{"formula": "β-Ga2O3", "sg": "C2/m", "case": "phosphorus-for-oxygen substitution, charge -1, on the O site with 3 Ga at 1.84 to 1.94 Å, atom: Ga with 3 O at 1.85 to 1.88 Å and 1 P at 2.19 Å, 2.2 Å from the defect", "xc": "HSE06 ΔSCF on r2SCAN geometries", "remark": "such values missed their lab check, which had only other elements", "Ga 2p XPS chemical shift vs. the equivalent site in the defect-free crystal [eV]": -0.78, "ΔEB(Ga 2p) relative to the perfect-crystal Ga site average [eV]": -0.74}
{"formula": "gaseous BCl2(OSiMe3)", "case": "name: dichloro(trimethylsiloxy)borane", "xc": "r2SCAN-D4//ωB97X-D3(BJ)", "remark": "not checked against measurements; the ion is at best metastable", "first VDE of the corresponding monoanion [eV]": 1.67}
{"formula": "B2 RhMg", "case": "structure optimized with r2SCAN", "xc": "DFT-r2SCAN", "ballistic conductance per unit area across the (001) plane [×10¹⁵ S/m²]": 0.956, "ballistic conductance per unit area across the (110) plane [×10¹⁵ S/m²]": 0.967, "ballistic conductance per unit area across the (111) plane [×10¹⁵ S/m²]": 1.00}
{"formula": "clean (110) surface of tungsten", "case": "reaction LaCp3 → C15H14La* + H* (by C-H scission; LaCp3 = tris(cyclopentadienyl)lanthanum), in-plane cell area 1.13 nm², pressure of the gas 10 Pa", "xc": "transition-state theory on rev-vdW-DF2//r2SCAN+rVV10", "remark": "this method missed its lab check on sticking probabilities; crowded by its periodic images; the adsorbed molecule has a nearly broken bond", "log10 of the net rate per site in s⁻¹ at 150 °C, ignoring competing reactions": 4.1, "log10 of the net rate per site in s⁻¹ at 250 °C, ignoring competing reactions": 4.1, "log10 of the net rate per site in s⁻¹ at 350 °C, ignoring competing reactions": 4.1, "log10 of the net rate per site in s⁻¹ at 450 °C, ignoring competing reactions": 4.0}
{"formula": "the gas-phase dissociative electron attachment e⁻ + SiMe2(OEt) → SiMe(OEt) + CH3⁻", "xc": "B2GP-PLYP-D3(BJ)//ωB97X-D3(BJ)", "remark": "not checked against measurements", "thermochemical threshold at 0 K [eV]": 2.23}
{"formula": "bare amorphous InGaZnO4", "case": "surface Ga atom (bonded to 4 O, and to S of the adsorbate; 1.7 Å below the adsorbate-free surface's top heavy atom) beside intact adsorbed EtSH, coverage 0.86 per nm²", "xc": "r2SCAN ΔSCF on r2SCAN+rVV10 geometries", "remark": "its lab check passed, but had no case like this; one small patch, and a learned potential made the glass; at best metastable, as a reacted form is lower", "gallium 2p3/2 core-electron binding energy shift (ΔCEBE) from the same level in the substrate [eV]": -0.22, "initial-state Ga 2p3/2 chemical shift referenced to the substrate signal [eV]": -0.35, "Ga 2p3/2 final-state shift vs. the substrate line [eV]": 0.13}
{"formula": "the reaction MoI* → Mo* + I* on Mo(110) precovered with 8.0 O per nm²", "case": "1.12 nm² cell", "xc": "harmonic transition-state theory on optB88-vdW//rev-vdW-DF2", "remark": "the same calculation in rev-vdW-DF2 missed its lab check on clean surfaces' barriers; the layer rearranges into a higher form than its reference, and a lower one may exist; the barrier may be too high, as the path starts above the reactants' lowest state", "200 °C forward rate constant, log10(k/s⁻¹)": 2.1, "300 °C forward rate constant, log10(k/s⁻¹)": 3.9, "400 °C forward rate constant, log10(k/s⁻¹)": 5.2, "common logarithm of the rate constant of the back reaction in s⁻¹ per site, at 300 °C and unit coverages": 7.2}
{"formula": "one Fe atom on free-standing graphene with a divacancy whose 4 rim atoms are replaced by O", "xc": "r2SCAN+rVV10", "remark": "not checked against measurements; a lower path may be missing; a trap on the path costs more to leave; assumes that the spin changes freely", "energy barrier for passing through the monolayer from the landing site [eV]": 1.03}
{"formula": "hydroxylated monoclinic HfO2(-111) with 2.3 × 10¹⁴ terminal and 2.3 × 10¹⁴ bridging OH cm⁻², after adsorbing 6.1 × 10¹⁴ HCl cm⁻²", "case": "reaction HCl(g) → HCl(surface, split or whole), in-plane supercell area: 1.31 nm2", "xc": "rev-vdW-DF2//r2SCAN+rVV10", "remark": "not checked against measurements", "mean ΔE_rxn from zero up to this coverage [eV]": -1.17, "average ΔE of reaction over the coverage range from 4.6 per nm² to the present coverage [eV]": -0.43}
{"formula": "polar orthorhombic HfO2 with Ti substituting for 6.25% of the cations", "case": "(111) film with εxx = εyy = -3% in the film plane, one quasirandom Hf30Ti2O64 supercell, monodomain, index 1 for the long axis, index 3 for the polarization direction relative to fluorite", "xc": "r2SCAN+rVV10", "remark": "not checked against measurements", "e33 piezoelectric coefficient [C/m²]": -2.05, "e31 piezoelectric coefficient [C/m²]": -1.23, "e32 piezoelectric coefficient [C/m²]": -1.77, "e15 piezoelectric coefficient [C/m²]": -0.16, "e24 piezoelectric coefficient [C/m²]": 0.79}
{"formula": "Al3Sc", "sg": "Pm-3m", "case": "free-standing 0.47 nm diameter [110] nanowire, 6 atoms per repeat, as Al4Sc2", "xc": "PBEsol on rescaled r2SCAN geometries", "density of states at the Fermi level [states/(eV atom)]": 0.852}
{"formula": "reaction IrH(PF3)4(g) + SiH3N(CH3)2(g) → IrSi(s) + HN(CH3)2(g) + 4 PF3(g) + 3/2 H2(g)", "xc": "ωB97M(2) with measured sublimation enthalpies and rev-vdW-DF2's formation energy of the solid", "remark": "the same calculation in ωB97M-V missed its lab check", "enthalpy of reaction at 298 K [eV]": 1.91}
{"formula": "MgSiO3 in non-crystalline form", "case": "one H2 molecule, static, min.-energy site, 1 cell, d(center–nearest atom) = 2.22 Å in pristine glass, min. contact d(H···Mg) = 2.21 Å", "xc": "r2SCAN+rVV10", "remark": "a learned potential made the glass", "net Bader charge on the molecule [e]": -0.01, "internuclear distance of the molecule's bond [Å]": 0.752, "greatest distance moved by any atom of the glass [Å]": 0.08, "deformation energy of the glass [eV]": 0.04}
{"formula": "(CH3)3CN(ads) → CH3C(CH2)(CH3)N(ads) + H(ads) on hexagonal MoSi2(10-11) (Si termination)", "xc": "optB88-vdW//rev-vdW-DF2", "remark": "the same calculation in rev-vdW-DF2 missed its lab check; the surface itself rearranges", "reaction barrier measured from the adsorbed reactant [eV]": 1.82}
{"formula": "anatase TiO2 with 2 Al for Ti and 1 O vacancy in 8 formula units", "case": "one quasi-random cell, stress-free, space group P-1", "xc": "r2SCAN+rVV10", "remark": "not checked against measurements; the anatase cell is partly reconstructed", "smallest unit cell dimension [Å]": 3.404, "second-longest lattice constant [Å]": 3.623, "longest lattice parameter [Å]": 10.293, "V/Z [Å³]": 30.90, "max. displacement from ideal site [Å]": 1.28}
{"formula": "a-Al2O3 (7.2 OH/nm²)", "case": "reaction O-H* + Ru(EtCp)2 → O-Ru(EtCp)* + EtCpH (Ru(EtCp)2 = bis(ethylcyclopentadienyl)ruthenium) at a full inhibitor layer of acetylacetone (enol) (bound by Hacac + OH* → C5H7O2* + H2O; 3.6 per nm²), less one molecule per cell,, 1.11 nm² periodic slab model", "xc": "r2SCAN+rVV10", "remark": "not checked against measurements; one patch of a glass that a learned potential made; the separated products may be too high; the slab has a lower form", "ΔEr for non-interacting reactants going to non-interacting products [eV]": 2.77}
{"formula": "clean (111) surface of copper", "case": "reaction Ru(dmbd)(CO)3 → Ru(dmbd)(CO)2* + CO* (Ru(dmbd)(CO)3 = tricarbonyl(2,3-dimethylbutadiene)ruthenium) at a full inhibitor layer of ethanol (bound by EtOH → C2H5O* + ½ H2; 4.7 per nm²), 1.48 nm² periodic slab model", "xc": "rev-vdW-DF2//r2SCAN+rVV10", "remark": "not checked against measurements; the inhibitors move aside, over an unknown barrier", "ΔE, separated reactants → adsorbed products [eV]": 0.94}
{"formula": "the Σ31 (7-32)[11-2] symmetric tilt grain boundary in CsCl-type IrAl", "xc": "RPBE", "remark": "not checked against measurements", "σGB (grain boundary energy) [J m-2]": 1.333}
{"formula": "β-ZrF4(100) + 1 ZrF4 unit", "case": "reaction Zr(acac)* + F* + Hacac(g) → Zr(acac)2* + HF(g) at the added Zr atom (originally bonded to 6 F), in-plane supercell area: 1.54 nm2", "xc": "r2SCAN+rVV10", "remark": "not checked against measurements", "reaction energy of the ligand's uptake [eV]": -0.52}
{"formula": "ferroelectric orthorhombic ZrO2", "case": "platinum at an interstitial site", "xc": "DFT-HSE06", "remark": "the guest may have taken a host atom's site; this charge state isn't settled", "minimum Pt–O interatomic distance in charge state -2 [Å]": 2.31}
{"formula": "zircon-type HfSiO4", "case": "missing oxygen atom, net spin moment: 1 μB for charge +1, 0 μB for charge 0", "xc": "r2SCAN + one-dimensional multiphonon theory with HSE06 coupling", "remark": "one charge is never the lowest (negative U); other routes probably dominate; such values missed their lab check badly, and real capture can be far faster", "electron capture cross section by direct multiphonon emission at 300 K for the defect in charge state +1 [cm²]": 1.8e-23, "direct nonradiative multiphonon hole capture cross section at T = 300 K, initial charge state 0 [cm²]": 1.1e-20}
{"formula": "amorphous indium gallium zinc oxide with an atomic ratio of In:Ga:Zn = 2:2:1", "case": "O atom (bonded to 1 In, 1 Ga and 1 Zn; 3.44 Å from the defect) at interstitial H (charge -1; as H on metal; nearest metals In at 1.8 Å, Ga at 1.9 Å, Zn at 3.3 Å, In at 3.4 Å and In at 3.4 Å)", "xc": "DFT-r2SCAN", "remark": "not checked against measurements; a learned potential made the glass; usually not the lowest form at this charge; includes a lasting rearrangement of the glass; without the cell's charged background, about 0.2 eV higher per unit of positive charge; with the core hole its sign may differ", "initial-state oxygen 1s core-electron binding energy minus its mean value in the film without defects [eV]": -0.44, "initial-state ΔBE(O 1s) vs. the same atom without the defect [eV]": -0.03}
{"formula": "a-SiO2 (4.1 OH/nm²)", "case": "reaction [C5H9O2]* + MoO2Cl2 → Cl* + [C5H9O2]MoO2Cl at a full inhibitor layer of pivalic acid (bound by tBuCOOH + OH* → C5H9O2* + H2O; 2.8 per nm²), in-plane cell area 1.45 nm², pressure of the gas 10 Pa", "xc": "transition-state theory on rev-vdW-DF2//r2SCAN+rVV10", "remark": "not checked against measurements; one patch of a glass that a learned potential made; the slab has a lower form; with estimated vibrations", "log10 of the net rate per site in s⁻¹ at 250 °C, ignoring competing reactions": -12.7, "log10 of the net rate per site in s⁻¹ at 400 °C, ignoring competing reactions": -10.0, "log10 of the net rate per site in s⁻¹ at 550 °C, ignoring competing reactions": -8.3}
{"formula": "amorphous In-Ga-Zn oxide (In:Ga:Zn = 2:1:2)", "case": "Ga atom (with a share of the trapped electrons; neighbours O at 1.88, 1.90 and 1.96 Å; nearest metal In at 2.73 Å; 1.24 Å from the defect) at an O vacancy (charge 0; the missing O was bonded to 1 In and 2 Ga; nearest metals Ga at 1.2 Å, In at 1.9 Å, Ga at 2.1 Å, Ga at 3.3 Å and Zn at 3.4 Å)", "xc": "DFT-r2SCAN", "remark": "a learned potential made the glass; it may ionize in a larger cell", "change in atomic-sphere s occupancy Δns (same atom, with the defect minus without)": 0.11}